First-principles data

Q: What does LDA give for K₂YO₆I (Fm3̄m) (remark: doubtful)?
A: The reciprocal of the direction-averaged inverse hole effective mass is 1.673 mₑ.